Relaxed structures from a DFT study of MgZnO2 (Pmc21) with Ga on 3.12% of the Mg sites (6.6×10²⁰ cm⁻³); ordered alloy, periodic array of neutral dopants, at the undoped r2SCAN lattice

They can include metastable forms, forms that only their symmetry keeps from distorting, and reference structures, such as a clean host or a free molecule. Many lattices were held, and may come from another functional.

A doped cell (1 Ga, 31 Mg, 64 O and 32 Zn atoms), relaxed in r2SCAN on the undoped crystal's lattice:
128
Lattice="6.5291 0 10.3053 6.5291 0 -10.3053 6.5291 11.228 0" pbc="T T T"
Zn 8.159 1.868 -7.681
Mg 9.797 4.66 -7.724
Zn 11.427 7.48 -7.716
Mg 13.058 10.276 -7.703
O 8.161 3.749 -7.152
O 6.529 0.917 -7.115
O 9.794 6.529 -7.123
O 11.428 9.37 -7.149
Mg 9.799 0.952 -5.158
Zn 11.428 3.747 -5.156
Mg 6.529 0.952 -5.136
Zn 8.163 3.748 -5.149
Mg 9.793 6.57 -5.149
Mg 13.058 6.569 -5.149
Zn 11.425 9.353 -5.149
Zn 14.691 9.353 -5.149
O 4.89 1.86 -4.573
O 8.168 1.86 -4.573
O 6.529 4.697 -4.554
O 8.161 7.478 -4.559
O 11.426 7.473 -4.561
O 9.792 10.312 -4.553
O 9.797 4.695 -4.549
O 13.058 10.307 -4.549
Zn 4.9 1.869 -2.579
Zn 8.158 1.869 -2.579
Zn 11.395 1.883 -2.592
Mg 6.529 4.659 -2.58
Mg 9.793 4.663 -2.578
Mg 13.058 4.664 -2.583
Zn 8.163 7.479 -2.572
Zn 11.426 7.482 -2.57
Zn 14.69 7.482 -2.57
Mg 9.797 10.268 -2.584
Mg 13.058 10.268 -2.575
Mg 16.319 10.268 -2.584
O 3.257 0.912 -1.969
O 6.529 0.916 -1.976
O 9.801 0.912 -1.969
O 11.43 3.747 -1.985
O 4.895 3.751 -1.995
O 8.164 3.751 -1.995
O 6.529 6.531 -1.97
O 9.793 6.529 -1.962
O 13.058 6.526 -1.963
O 8.16 9.374 -1.981
O 11.424 9.367 -1.986
O 14.693 9.367 -1.986
Mg 3.266 0.943 -0.005
Mg 9.792 0.943 -0.005
Ga 13.058 0.947 -0.005
Mg 6.529 0.959 -0.003
Zn 4.902 3.745 -0.006
Zn 8.156 3.745 -0.006
Zn 11.432 3.778 -0.006
Zn 14.684 3.778 -0.006
Mg 6.529 6.566 0.001
Mg 9.79 6.567 0.009
Mg 13.058 6.578 0.007
Mg 16.326 6.567 0.009
Zn 8.196 9.346 -0.005
Zn 17.921 9.346 -0.005
Zn 11.431 9.355 0.003
Zn 14.685 9.355 0.003
O 1.558 1.82 0.565
O 11.501 1.82 0.565
O 4.883 1.86 0.578
O 8.175 1.86 0.578
O 3.26 4.684 0.607
O 6.529 4.697 0.605
O 9.799 4.684 0.607
O 13.058 4.697 0.613
O 4.904 7.484 0.593
O 8.154 7.484 0.593
O 11.421 7.474 0.594
O 14.695 7.474 0.594
O 9.791 10.315 0.612
O 13.058 10.316 0.601
O 16.325 10.315 0.612
O 6.529 10.391 0.593
Zn 4.9 1.873 2.568
Zn 8.158 1.873 2.568
Zn 11.428 1.868 2.624
Mg 6.529 4.658 2.577
Mg 9.79 4.66 2.581
Mg 13.058 4.667 2.587
Zn 8.161 7.48 2.59
Zn 11.426 7.485 2.585
Zn 14.691 7.485 2.585
Mg 9.799 10.268 2.583
Mg 13.058 10.27 2.571
Mg 16.318 10.268 2.583
O 3.263 0.92 3.169
O 6.529 0.916 3.165
O 9.796 0.92 3.169
O 4.897 3.75 3.162
O 8.161 3.75 3.162
O 11.426 3.749 3.153
O 6.529 6.527 3.183
O 9.794 6.529 3.183
O 13.058 6.533 3.186
O 8.159 9.37 3.156
O 11.43 9.37 3.168
O 14.687 9.37 3.168
Mg 6.529 0.954 5.129
Mg 9.789 0.952 5.148
Zn 8.159 3.747 5.149
Zn 11.424 3.748 5.157
Mg 9.794 6.57 5.156
Mg 13.058 6.573 5.158
Zn 11.429 9.358 5.156
Zn 14.687 9.358 5.156
O 4.907 1.854 5.744
O 8.151 1.854 5.744
O 8.162 7.473 5.744
O 11.426 7.478 5.746
O 6.529 4.694 5.757
O 9.79 4.695 5.757
O 9.795 10.312 5.752
O 13.058 10.327 5.771
Zn 8.192 1.883 7.713
Mg 9.795 4.663 7.728
Zn 11.424 7.479 7.733
Mg 13.058 10.255 7.728
O 8.157 3.747 8.321
O 9.794 6.529 8.343
O 11.428 9.374 8.324
O 6.529 0.915 8.417
